Calculated properties

- ordered In₀.₂₅Al₀.₇₅As [P4̄3m, No. 215], Cl replacing As, atomically ordered alloy: DD-RSH-CAM nearest-neighbour Cl–Al distance, charge state +2 2.55 angstrom, displacement of Cl from the lattice site in charge state +2 0.16 angstrom, nearest-neighbour Cl–Al distance, charge state 0 2.33 angstrom, displacement of Cl from the lattice site in charge state 0 1.08 angstrom